Zr₃Ti₄As₄ (space group Immm) by r2SCAN => average Bader volume per Zr atom 16.4 Å^3, average Bader volume per Ti atom 12.6 Å^3, average Bader volume per As atom 24.0 Å^3
Nb₂Be₁₇ (space group R3̄m) by r2SCAN => compression modulus 144 GPa; vs measured: bulk modulus = 141 GPa (hR19)
Tl₂BeBr₄ (space group P2₁/m) by r²SCAN+rVV10 => elastic tensor component C11 31.3 GPa, elastic tensor component C12 7.1 GPa, elastic tensor component C13 12.6 GPa, elastic tensor component C22 38.8 GPa, elastic tensor component C23 11.0 GPa, elastic tensor component C33 35.9 GPa
Pd₂NiGa (space group Fmmm) by r2SCAN => gallium 4p occupation number per atom 2.2, occupied Ga 4p band center relative to the Fermi level -4.03 eV
LaUCd₂Sb₂O₂ (space group P4mm) by r2SCAN => lanthanum 5d occupation number per atom 1.4, occupied La 5d band center relative to the Fermi level -5.22 eV, lanthanum 4f occupation number per atom 0.2, occupied La 4f band center relative to the Fermi level -4.11 eV, uranium 6d occupation number per atom 1.5, occupied U 6d band center relative to the Fermi level -5.18 eV
KTlSiSeS₂ (space group C2/m) by r²SCAN+rVV10 => E_form -0.96 eV atom⁻¹
ordered SrAu₂Sn₁.₅Ge₀.₅ (space group P4̄m2) by r2SCAN => mean net atomic charge of Sr from Bader analysis 1.45 e, mean net atomic charge of Au from Bader analysis -0.99 e, mean net atomic charge of Sn from Bader analysis 0.33 e, mean net atomic charge of Ge from Bader analysis 0.05 e
LiYPaS₄ (space group Imma) by r²SCAN+rVV10 => b-axis hole mass m_h,b 4.5 m_e
Ag₃HgBr₂F₆ (space group C2/m) by r2SCAN => size of the spin moment per silver atom with spin-orbit interaction included 0.32 Bohr magnetons, size of the spin moment per bromine atom with spin-orbit interaction included 0.17 Bohr magnetons
Fr₂KAl₃F₁₂ (space group R3̄m) by HSE06 => calculated band gap E_g 8.98 eV
SrCo₃Si₂ (space group P6/mmm) by r2SCAN => modulus of rigidity 87.7 GPa, elastic modulus (E) 219 GPa, Poisson ratio (ν) 0.25, mass per unit volume 6.21 g/cm^3, bulk modulus −V(∂P/∂V) 143 GPa, universal anisotropy index A^U 0.36
Sr₁₀InRu₄O₂₀ (space group I4/m) by r2SCAN => Ru magnetic moment 1.19 Bohr magnetons
KPbAlCl₆ (space group P312) by r²SCAN+rVV10 => calculated direct band gap 4.43 eV, calculated E_g^SOC 3.82 eV
Ca₂ScZrSb₄ (space group P2/m) by r²SCAN+rVV10 => bare intraband plasma frequency ħω_p 2.93 eV, lowest bare plasma energy over all polarisations 2.21 eV, energy of the lowest plasmon mode 14.90 eV, solar absorptance of an opaque sample 58 %, VLT (10 nm film) 49 %, width of the hyperbolic region 0.00 eV
BaSn₂ (space group I4₁/amd) by r2SCAN => ρ × λ (worst axis) 44.2 ×10⁻¹⁶ Ω m²
LaMoO₄Br (space group Pc) by r2SCAN => modulus of rigidity 30.5 GPa, elastic modulus (E) 79.9 GPa, Poisson ratio (ν) 0.31, mass per unit volume 5.37 g/cm^3, bulk modulus −V(∂P/∂V) 69.1 GPa, universal anisotropy index A^U 1.1
VNi₉In₂ (space group P4/mmm) by r2SCAN => modulus of rigidity 85.9 GPa, elastic modulus (E) 224 GPa, Poisson ratio (ν) 0.31, mass per unit volume 9.33 g/cm^3, bulk modulus −V(∂P/∂V) 193 GPa, universal anisotropy index A^U 0.80
ZrTe4Cl6 (space group P-1) by r²SCAN+rVV10 => calculated band gap E_g 0.87 eV
CsVO₂(NO₃)₂ (space group P2₁2₁2₁) by r2SCAN => electron effective mass 2.50 m_e
Mg₅Pd₄In₄ (space group I4/m) by r2SCAN => d_NN(Mg–Pd) 2.63 angstrom, d_NN(Pd–In) 2.70 angstrom
YFe₄B₂ (space group Cmmm) by r2SCAN => ρ × λ (worst axis) 22.3 ×10⁻¹⁶ Ω m², charge-current spin polarization P_j 15 %
Tb2Pd2In (space group P4/mbm) by r2SCAN => Tb 5d PDOS at E_F (states/eV/Tb atom) 0.62, Pd 4d PDOS at E_F (states/eV/Pd atom) 0.12, In 5s PDOS at E_F (states/eV/In atom) 0.035, In 5p PDOS at E_F (states/eV/In atom) 0.59
C₉H₁₆O₅S (space group P2₁) by HSE06 => calculated direct band gap 6.26 eV, calculated E_g^SOC 6.24 eV
YAuZnIn (space group F4̄3m) by r2SCAN => average interband dielectric loss factor ε″ over the 800–2500 nm band 26